Simulation summary

PBEsol gives AlHg (P-6m2, no. 187) an electronic density of states near the Fermi level (within about 0.2 eV) of 0.409 states/eV per atom and a Fermi-surface average of v_F of 12.89 10⁵ m/s.